Simulation summary

[GGA-PBEsol] Y8Ca (space group I4/mmm, tetragonal), (110) face, thickness t = 22.6 Å: electron work function = 2.82 eV
[rev-vdW-DF2] B19 PtV, (001) face, thickness t = 19.0 Å: electron work function = 5.26 eV
[LDA] Sc2Se (space group P63/mmc), (10-11) surface, 8.9 Å film: electron work function = 3.61 eV
[GGA-PBEsol] SrGe2As2, neutral strontium vacancy defect in a sheet, calculated in a cell of 35 atoms (remark: doubtful): electron work function = 4.76 eV
[r²SCAN] PdY2Ge (space group Amm2, orthorhombic), (010) face, thickness t = 5.8 Å: electron work function = 3.64 eV
[GGA-PBEsol] CeP2 (space group P21/c, monoclinic), (010) face, thickness t = 6.2 Å: electron work function = 3.40 eV
[HSE] W3NbTa2 (space group Cmmm, orthorhombic), (010) face, thickness t = 20.4 Å: electron work function = 4.88 eV
[r²SCAN] AlZr2Si2, thin film exposing the (100) face, film thickness ~8 Å, plane indexed on the ordered lattice, In replacing the outermost Al atoms: electron work function = 4.23 eV
[GGA-PBEsol] Nb2CSb (space group R-3m, rhombohedral), (11-20) face, thickness t = 9.8 Å: electron work function = 4.02 eV
[r²SCAN] Pt2TaSi3, thin film exposing the (010) face, ~9 Å thick, indexed on the ordered crystal's axes: electron work function = 4.15 eV
[HSE] Ru4Ir4Co (space group I4/mmm), (100) surface, 8.0 Å film (remark: doubtful): electron work function = 4.33 eV
[GGA-PBEsol] Ag3AuMg (space group Cmcm, orthorhombic), (110) face, thickness t = 7.9 Å (remark: doubtful: the k-mesh, or the interpolation on it, may be too coarse): electron work function = 4.18 eV
[r²SCAN] Pd2PtCo3, thin film exposing the (100) face, ~11 Å thick, indexed on the ordered crystal's axes: electron work function = 4.67 eV
[BEEF-vdW] SnGeTe3 (space group P-31m, trigonal), freestanding sheet, thickness of 2 layers: electron work function = 5.19 eV
[r²SCAN] Y5TiN6 (space group C2/m), (010) surface, 15.1 Å film: electron work function = 2.78 eV
[HSE] AlB2-type MgB2 (space group P6/mmm, hexagonal), (10-11) face, thickness t = 8.5 Å: electron work function = 3.39 eV